First-principles data

| Compound | Space group | System | Theory | Remark | Result |
|---|---|---|---|---|---|
| monoclinic Ca5S6Sr (010) surface | C2/m | film thickness 18.1 Å | DFT-HSE06 | - | calculated energy band gap 3.0 eV |
| monoclinic GeLaRh (001) surface | C2/m | film thickness 15.6 Å | DFT-PBEsol | - | density of states N(E) averaged over approximately E_F ± 0.2 eV 0.515 states/eV per atom |
| triclinic STe5 | P1 | - | r2SCAN+D3(BJ) | - | calculated energy band gap 0.6 eV |
| hexagonal Ba2Cu6P3 (10-10) surface | P-62m | film thickness 13.3 Å | DFT-r2SCAN | - | average nearest-neighbor distance 2.460 angstrom; slab thickness between the outermost nuclei 11.23 angstrom; minimum interatomic distance 2.251 angstrom |
| orthorhombic Al3Au2Hf2RhZr (010) surface | Amm2 | film thickness 11.6 Å | DFT-PBEsol | - | workfunction 3.8 eV |
| tetragonal Mg2RhZr (100) surface | I4/mmm | film thickness 6.4 Å | DFT-HSE06 | - | density of states N(E) averaged over approximately E_F ± 0.2 eV 0.781 states/eV per atom |
| tetragonal Ge2Pd2Tb (100) surface | I4/mmm | film thickness 4.2 Å | DFT-r2SCAN | - | density of states N(E) averaged over approximately E_F ± 0.2 eV 1.008 states/eV per atom; electron spin polarization in an energy window around E_F -39.66 %; highest spin magnetic moment among all atomic sites 5.853 Bohr magnetons |
| monoclinic AgInTe3Zn (010) surface | Cm | film thickness 6.7 Å | vdW-DF3-opt1 | - | electron affinity χ 4.2 eV |
| monoclinic Mo3Ti4 (010) surface | Cm | film thickness 4.7 Å | DFT-HSE06 | - | workfunction 3.5 eV |
| Cs3Ag3P2 | R-3m | - | mTASK | - | m_h* (harmonic average over directions) 1.522 mₑ |
| Nb4InB2P | P-6m2 | - | DFT-HSE06 | - | calculated energy band gap 0.0 eV |
| monoclinic Ag5LaZn7 (100) surface | C2 | film thickness 4.6 Å | DFT-HSE06 | - | density of states N(E) averaged over approximately E_F ± 0.2 eV 0.478 states/eV per atom |
| Cu2HgSiS2Se2 | Fmm2 | (110) surface, 13.9 Å film | rMS-RPBEl | doubtful: it includes the strain energy of another functional's geometry | specific surface energy 0.3 J m⁻² |
| NaNiAsO4 | R-3 | N substituting for O (3-fold site), 1 in 24 | PBEsol+DMFT | - | largest local d moment surviving at long times in the paramagnet 1.871 Bohr magnetons; highest instantaneous on-site magnetic moment of the d electrons 1.906 Bohr magnetons |
| orthorhombic CuHfPd2 | Pmmn | Hf-site Zr, 1 of 8 replaced | DFT-PBEsol | - | ΔE_sub 0.1 eV |
| Ti6Co5Cu | Immm | Zn substituting for Co (site 2 of 3), 1 in 10 | MACE-MPA-0 (machine-learned potential) | - | ΔE_sub 0.6 eV |
| Ga2Al3N5 | Imm2 | Sn substituting for Al (site 2 of 2), 1 in 15 | DFT-PBEsol | - | ΔE_sub 4.9 eV |
| CaCu2As2 | P4/nmm | - | WC | doubtful: it includes the strain energy of another functional's geometry | E_form -0.5 eV per atom |
| rhombohedral AsB4P2Sb (11-20) surface | R3m | film thickness 8.4 Å | DFT (LDA) | - | IP 5.2 eV |
| MgZn3SeSTe2 | C2 | - | optPBE-vdW | - | E_mix (ref. MgZn3Se2Te2 and MgZn3S2Te2, both Pmm2) 0.723 meV/atom |
| orthorhombic AlBGaN3 | Cmc2_1 | neutral N self-interstitial, supercell size: 24 atoms, reference: pure elements | DFT-r2SCAN | - | formation enthalpy 2.6 eV |
| CdHg2S2Se | C2 | neutral Hg interstitial, 24-atom cell, from the pure elements | mBEEF | doubtful: it includes the strain energy of another functional's geometry | formation enthalpy 2.4 eV |
| triclinic AlAs4In5Sb2 | P1 | Sb-site Sn (next to 1 Al and 3 In), 1 of 4 replaced | DFT-HSE06 | doubtful: it includes the strain energy of another functional's geometry | ΔE_sub 1.1 eV |
| hexagonal Ge3Sc5 | P6_3/mcm | Sc-site Nb (8-fold site), 5% Nb doping | DFT-HSE06 | - | density of states N(E) averaged over approximately E_F ± 0.4 eV 0.436 states/eV per atom |
| NbCo3Al2 | P4/mmm | - | DFT-r2SCAN | - | average volume per atom 12 Å3/atom |
| Zr4SiC2P | P-6m2 | (11-20) surface, 8.4 Å film | r2SCAN+SOC | doubtful: it includes the strain energy of another functional's geometry | specific surface energy 2.0 J m⁻² |
| monoclinic ordered Mg0.5Zn2.5Pd | C2/m | - | DFT-HSE06 | doubtful | density of states N(E) averaged over approximately E_F ± 0.4 eV 0.234 states/eV per atom |
| monoclinic ordered Ta0.375Nb0.625P | Cm | neutral Nb-site vacancy (site 2 of 5), 32-atom simulation cell | r2SCAN+SOC | - | density of states N(E) averaged over approximately E_F ± 0.4 eV 0.360 states/eV per atom |
| Ga12Sn3Sb6Te2S | Fmm2 | - | DFT-PBEsol | - | average distance from S to its 4 nearest neighbors 2.529 angstrom |
| Zn3Mo2O9 | P21/m | Ga substituting for Mo (site 2 of 2), 1 in 4 | DFT-HSE06 | - | calculated largest gap near E_F 2.414 eV; calculated gap between the highest occupied and lowest unoccupied levels 0.682 eV; M_tot per cell 3 Bohr magnetons; highest spin magnetic moment among all atomic sites 0.751 Bohr magnetons |
| tetragonal Br4Cs2I2Sn | I4/mmm | - | HISS | - | electron band mass 0.41 mₑ |
| trigonal S5Se3VW3 | P3m1 | neutral H at an interstitial site, 36-atom simulation cell | rVV10 | - | density of states N(E) averaged over approximately E_F ± 0.4 eV 0.172 states/eV per atom; electron spin polarization in an energy window around E_F -2.79 %; M_tot per cell 1.143 Bohr magnetons; highest spin magnetic moment among all atomic sites 0.291 Bohr magnetons |